Formula  Space group  Functional  Exciton radius in the hydrogenic Wannier-Mott model [Å]  Exciton binding energy Eb (Wannier–Mott model) [eV]
LiGaPo2  No. 122  the Wannier-Mott model (on r2SCAN's masses and permittivity)  54.5  0.016